Simulation summary

[r²SCAN] Zr2PTe [P6_3/mmc, no. 194]: Fermi-level density of states g(E_F) in the presence of SOC = 0.38 per eV per atom
[r2SCAN+rVV10] CuPtTe4 [P2/m, no. 10]: Fermi-level density of states g(E_F) in the presence of SOC = 0.58 per eV per atom
[r²SCAN] La3Ni2PtZn3 [P-62m]: Fermi-level density of states g(E_F) in the presence of SOC = 0.71 per eV per atom, cohesive energy with SOC = 3.89 eV/atom
[r²SCAN] ReFeP [Pnma, no. 62]: Fermi-level density of states g(E_F) in the presence of SOC = 0.29 per eV per atom
[r²SCAN] La4Mg7Sn6 [C2/m, no. 12]: Fermi-level density of states g(E_F) in the presence of SOC = 0.40 per eV per atom
[r²SCAN] Tb4PtGa12 [Im-3m, no. 229]: Fermi-level density of states g(E_F) in the presence of SOC = 0.19 per eV per atom
[r2SCAN+rVV10] Y8CTe3Se3 [R-3m, no. 166]: Fermi-level density of states g(E_F) in the presence of SOC = 0.51 per eV per atom
[r²SCAN] Sr2Ir3AuSb4 [P-4m2, no. 115]: Fermi-level density of states g(E_F) in the presence of SOC = 0.45 per eV per atom
[r²SCAN] Mg4PtAu [R-3m, no. 166]: Fermi-level density of states g(E_F) in the presence of SOC = 0.32 per eV per atom
[r²SCAN] TiFeRhPt [I-4m2, no. 119]: Fermi-level density of states g(E_F) in the presence of SOC = 0.67 per eV per atom, cohesive energy with SOC = 5.57 eV/atom
[r²SCAN] ordered W0.5Mo0.5Mn2 [F-43m, no. 216]: Fermi-level density of states g(E_F) in the presence of SOC = 0.67 per eV per atom
[r2SCAN+rVV10] CaLa2Te3 [Immm, no. 71]: Fermi-level density of states g(E_F) in the presence of SOC = 0.50 per eV per atom